Computed values

perovskite SrZrO3/BaZrO3 (110) superlattice, period of 1 + 1 cation planes, relaxed to zero stress by HSE06 on r²SCAN+rVV10 geometries (remark: not checked against measurements) => ΔE_f w.r.t. 0.5 SrZrO3 + 0.5 BaZrO3 (both perovskite) 53.8 meV per formula unit